{"formula": "Al10P8SbAs", "sg": "No. 6", "xc": "PBE+D3", "calculated bandgap [eV]": 0.4}
{"formula": "Y2GaAl3N6", "sg": "No. 8", "xc": "mBJ", "calculated bandgap [eV]": 3.4}
{"formula": "TiSSe", "sg": "P-3m1", "case": "+2% uniaxial strain along [1-100], other dimensions held", "xc": "GFN1-xTB (tight binding)", "remark": "doubtful: it relaxed to a cell whose proportions differ from the given one's by over 8%", "calculated bandgap [eV]": 0.0}
{"formula": "ScAlN2", "sg": "No. 123", "xc": "GW (G0W0 from PBE)", "calculated bandgap [eV]": 1.7}
{"formula": "Pt4GeV", "sg": "P-6m2", "case": "+2.4% biaxial strain in the (0001) plane", "xc": "AM05", "calculated bandgap [eV]": 0.0}
{"formula": "CuFeHf2O6", "sg": "R3", "xc": "PBE", "calculated bandgap [eV]": 0.2}
{"formula": "BiSbSTe2", "sg": "No. 160", "xc": "HSE06@PBE", "calculated bandgap [eV]": 0.2}
{"formula": "Pb2ZrTiO6", "sg": "Amm2", "case": "+2% uniaxial strain along [100]", "xc": "LDA", "calculated bandgap [eV]": 2.2}